Simulation summary

compound & case & method & remark & energy change on moving the solute from a substitutional site in bulk Cu to the segregation site [eV] \\
\hline
Au-doped Σ17(410)[001] symmetric tilt grain boundary in fcc Cu & on the Cu site under the strongest compression, 1 solute/0.79 nm² & DFT-r2SCAN & this method missed its lab check & 0.26 \\
zirconium segregated at the Cu(001)∥TiN(001) coincidence interface & solute on an Cu site 1.3 Å from the interface, one per 0.83 nm², 13:9 cell match, 33.7° rotation, TiN strain 1.5% and 1.5% & DFT-r2SCAN & not checked against measurements; an idealized interface, with no sites tried inside the TiN & -1.30 \\